DFT results

Crystal & Space group & Case & Theory & Remark & Result \\
\hline
In-Ga-Zn oxide (amorphous, 2:1:3 metal atomic ratio) & - & Zn atom (bonded to 4 O at 1.93 to 2.08 Å), pristine, quenched model 7 & DFT (r2SCAN) & such values missed their lab check; a learned potential made the glass & ⁶⁷Zn NQCC (C_Q) 25.0 MHz; EFG asymmetry parameter η 0.43 \\
hydroxylated hexagonal La2O3(0001), with 10.0 OH per nm² & - & band of the bend of OH bonded to three La (the higher in wavenumber of 2 such; one mode per cell) at the reacting site before the step O-H* + SiMe3(NMe2) → O-SiMe3* + HNMe2, 1.2 nm² cell & DFT-PBEsol & not checked against measurements; one of several forms of this termination; rough, from few k-points & IR intensity per cell summed over both in-plane directions 33 km/mol \\
SiH$_{3}$CH$_{3}$* → SiH$_{2}$CH$_{3}$* + H* on Cl-precovered, Si-terminated Mo$_{3}$Si(110) (8.9 Cl/nm²) & - & cell cross-section 1.35 nm^2 & RPBE//rev-vdW-DF2 & the layer rearranges into a higher form than its reference, and a lower one may exist; only an estimate, as no saddle converged & reaction barrier measured from the adsorbed reactant 2.01 eV; activation energy of the reverse reaction from the separately adsorbed products 0.39 eV; apparent activation barrier, referenced to the gas-phase reactant 2.07 eV \\
W at the Σ13 (431)[-111] symmetric tilt grain boundary in fcc Cu & - & one solute atom per 0.98 nm² & DFT (r2SCAN) & this method missed its lab check & minimum segregation energy over all sites, relative to a substitutional site in bulk Cu (negative if bound) -0.47 eV \\
W adatom on a free-standing 1T-HfS$_{2}$ monolayer containing a single top-layer S vacancy & - & - & RPBE on r2SCAN+rVV10 geometries & not checked against measurements; assumes that the spin changes freely & activation energy for penetration of the sheet from its lowest-energy site 2.12 eV \\
theta-aluminum oxide & - & diffusion of Al-site Hf via Al vacancies, path: the lowest for long-range travel along one line, charge -2 & DFT-PBEsol & a rival form or path lies close; not checked against measurements & volume of migration, defined as +∂E$_{m}$/∂p -0.4 Å³; biaxial strain sensitivity of the activation energy for migration, (001) plane, tension positive 64 meV/%; strain derivative of the migration barrier for uniaxial stress along [100] (tensile strain positive) 9 meV/% \\
In-Ga-Zn oxide (amorphous, 1:4:1 metal atomic ratio) & - & Ga atom (neighbours O at 1.84, 1.86 and 1.86 Å; nearest metal Ga at 2.66 Å; 1.75 Å from the defect) with the most spin in its sphere at an O vacancy with one H 3.0 Å away (charge 0; as a hydroxyl; the missing O was bonded to 1 In and 2 Ga; the metals nearest to the vacant site are Ga at 1.4 Å, In at 1.7 Å, Ga at 1.7 Å, Ga at 3.3 Å and Ga at 3.4 Å) & LAK on r2SCAN geometries & not checked against measurements; a learned potential made the glass; it may ionize in a larger cell; the isotropic part lacks core polarization & isotropic hyperfine parameter for ⁶⁹Ga 1910 MHz; gallium-69 principal hyperfine value of least magnitude 1858 MHz; gallium-69 principal hyperfine parameter A of intermediate magnitude 1860 MHz; ⁶⁹Ga HFC tensor principal value of greatest magnitude 2013 MHz \\
the reaction Hf(MeCp)(NH)* → Hf(MeCp)N* + H* on Hf/N-terminated HfN(100) & - & - & harmonic transition-state theory on rev-vdW-DF2 & this method missed its lab check on barriers; the barrier may be too low, as DFT didn't follow the whole path & 200 °C forward rate constant, log10(k/s⁻¹) 3.1; 300 °C forward rate constant, log10(k/s⁻¹) 4.8; 400 °C forward rate constant, log10(k/s⁻¹) 5.9; log10 of the reverse reaction rate per site in s⁻¹ at unit coverages and 300 °C 8.5 \\
outward diffusion of F at the Al-terminated RuAl(100) surface & - & the most weakly bound atom of an adsorbed layer of 9.8 F atoms/nm² (7 per cell), with the others left on the surface, from its most stable site up to 2.15 Å deep to that on the surface & RPBE on rescaled rev-vdW-DF2 geometries & not checked against measurements; the saddle leads to a state with another adatom moved; not the effective barrier, as the route passes a lower minimum that would trap the atom & transition-state energy relative to the initial state, excluding zero-point energy 0.01 eV \\
monoclinic hafnia & - & complex of a Zr atom occupying a Hf lattice site and a missing O atom (ZrHf–VO), charge -1, spin 1/2, on the O site with 4 Hf at a mean 2.20 Å, about C1 symmetry, nucleus: Hf with 6 O at 2.02 to 2.28 Å, 3.28 Å from the atom with the most spin & hybrid DFT (HSE06) & hardly checked against measurements for such a metal; the orbital term is left out, and may be large; the isotropic part lacks core polarization & smallest-magnitude principal value of the ¹⁷⁷Hf hyperfine tensor -0.04 MHz; ¹⁷⁷Hf A-tensor eigenvalue of intermediate magnitude -4.88 MHz; ¹⁷⁷Hf principal hyperfine coupling constant (largest in magnitude) -10.3 MHz \\
the aqueous cleavage of the Si-Si bond of SiH(OSiH3)(SiH3)-SiH3 (a cluster model of silicon's native oxide) by acid hydrolysis with H3O⁺ & - & 3 further explicit waters, etchant at 1 mol/L, direct path with no adduct & ωB97M-V/SMD//B3LYP-D4 & this method missed its lab check; probably too high, as the hydronium must stay beside the bond & electronic energy change on forming the reactant complex from the isolated reactants -24.8 kJ mol⁻¹; electronic energy of the transition state relative to the separated reactants (Si-O forms, Si-Si breaks and 2 H transfers) 98.1 kJ/mol; electronic energy change from the isolated reactants to the product complex -110.8 kJ mol⁻¹ \\
reactant complex of the gas-phase protolysis MoO$_{2}$I$_{2}$ + CH$_{3}$CH(CH$_{3}$)OH → MoO$_{2}$(CH$_{3}$CH(CH$_{3}$)O)I + HI & - & multiplicity = 1 & r2SCAN-D4//ωB97X-D3(BJ) & not checked against measurements & H$_{rel}$ (298 K, separated reactants as zero) -42.8 kJ mol⁻¹ \\
B substituting for W in amorphous W$_{39}$Si$_{23}$N$_{38}$ & - & mean of the per-site values & RPBE on r2SCAN geometries & not checked against measurements; a learned potential made the glass; some hops differ from the host atom's; only 1 site gave a value; sites were chosen for an easy hop of the host's atom & vacancy binding energy, E$_{b}$, with a neighbouring W vacancy (positive if attractive) 0.23 eV; activation energy of the vacancy hop relative to that of W itself (difference in barriers minus vacancy binding) -0.18 eV \\
vacant Si site near the interface of SiO$_{2}$ on 4H-SiC(11$\bar{2}$0) & - & 2.3 Å into the 4H-SiC from interface 1, at a site bonded to 4 C, Fermi level at the VBM of 4H-SiC, against Si & HISS & one site in one model; not checked against measurements & formation energy (q = -2) 13.00 eV; formation energy (q = -3) 16.62 eV \\
gallium(III) nitride (GaN) & P6$_{3}$mc, hexagonal & ordered alloy with silicon at a site fraction x = 1/8 on the gallium sublattice, wurtzite-type, modeled with an uncharged Ga$_{7}$SiN$_{8}$ cell in space group P3m1 & DFT-PBEsol & - & average cell edge a reduced to the host unit cell 3.175 Å; mean c lattice constant per host cell 5.197 Å \\
aqueous cleavage of the Si-Si bond of SiF$_{3}$-SiH$_{2}$PH$_{2}$ (a cluster model of phosphorus-doped silicon) by HF$_{2}$⁻ & - & associative pathway, 3 additional explicit waters, etchant concentration 1 mol/L & PBE0-D3(BJ)/SMD//B3LYP-D4 & this method missed its lab check & relative free energy ΔG of the adduct IM1 at 25 °C (separated reactants taken as zero) -13.2 kJ mol⁻¹; ΔG$_{TS2}$ (Si-F bond forming + H transfer, T = 25 °C, relative to the free reactants) 12.1 kJ mol⁻¹; relative Gibbs energy of the adduct INT2 (25 °C, separated reactants as zero) 0.9 kJ mol⁻¹; Gibbs free energy of TS3 relative to separated reactants (Si–Si cleavage, 25 °C) 45.2 kJ mol⁻¹; free-energy change for forming the third intermediate (cleaved bond, new group at the reaction centre) from the separated reactants at 25 °C 25.9 kJ mol⁻¹; relative free energy of the product complex (PC) at 25 °C, with the sum of the isolated reactants set to zero -121.9 kJ mol⁻¹ \\